Zr₄HfSb₄ (space group Cmcm, no. 63); PBEsol, harmonic; lowest optical phonon at Γ (negative if imaginary) by PBEsol 57 cm⁻¹; highest phonon at Γ without the LO shift by PBEsol 258 cm⁻¹; lowest phonon among the waves that double the cell (negative if imaginary) by PBEsol 44 cm⁻¹; most imaginary phonon (negative, or 0 if there is none) by PBEsol 0 cm⁻¹; top of the phonon spectrum by PBEsol 258 cm⁻¹; mean phonon frequency by PBEsol 139 cm⁻¹
Ta₂Sr₂Ba₂O₉ (space group P-3m1, no. 164); PBEsol, harmonic; lowest optical phonon at Γ (negative if imaginary) by PBEsol -125 cm⁻¹; highest phonon at Γ without the LO shift by PBEsol 831 cm⁻¹; lowest phonon among the waves that double the cell (negative if imaginary) by PBEsol -131 cm⁻¹; most imaginary phonon (negative, or 0 if there is none) by PBEsol -131 cm⁻¹; top of the phonon spectrum by PBEsol 847 cm⁻¹